Calculated properties

Within r2SCAN+rVV10, Hg5SSe3Te (space group Imm2) is found to have a V/N of 29.4 Å^3/atom.
Within DFT-PBE, Fe3 Se3 Tl1 (space group P63/m) (magnetic ordering: ferromagnetic) is found to have a V/N of 20.8 Å^3/atom.